DFT results

GeSiO4 (P-421m), (001) surface, 5.6 Å film
functional: PBE0@PBE
theoretical Eg: 5.70 eV

TiNb2C3 (C2/m, #12), C-site O (site 1 of 2), site fraction 1/18
functional: r2SCAN+rVV10
DOS near EF (about ±0.4 eV): 0.302 states/eV per atom

Ag8P (I4/mmm, #139), neutral Ag vacancy (next to 11 Ag and 1 P), silver-rich, 27 atoms/cell
functional: r²SCAN
E_form: 0.76 eV

Ni9Y2Mg (C2/m, #12)
functional: r²SCAN
DOS near EF (about ±0.4 eV): 0.790 states/eV per atom
electron spin polarization in an energy window around EF: -38.25 %
maximum local spin moment: 0.428 Bohr magnetons

Ge5Si7C4 (P1)
functional: DFT-LDA
DOS near EF (about ±0.4 eV): 0.122 states/eV per atom

Al2MnGe, (001) slab, thickness: approx. 8 Å, indexing: ordered cell, substitution: Tl for outermost Al
functional: r²SCAN
remark: doubtful
work function φ: 3.48 eV

Sc5Si3 (P63/mcm, #193), Sc-site Ta (8-fold site), site fraction 1/30
functional: GGA-PBEsol
DOS near EF (about ±0.4 eV): 0.715 states/eV per atom

Cd4ZnSSe4 (R3m), (11-20) surface, 4.2 Å film
functional: r²SCAN
surface energy per unit area: 0.31 J/m²